DFT results

(10-10) FeNi surface (R-3m), thickness t = 5.7 Å / LDA / net magnetization: 1.70 μ_B/atom
(11-20) CdLiO₂ surface (R-3m), thickness t = 4.8 Å / vdW-DF-C09 / electron work function: 5.28 eV
(10-10) Sc₂YN₃ surface (P-3m1), thickness t = 8.4 Å / LDA / ⟨dNN⟩: 2.080 Å / slab thickness between the outermost nuclei: 6.909 Å / minimum atomic pair distance r_min: 1.971 Å
Ni₆PGaSn (P-6) / PBE / calculated bandgap: 0.00 eV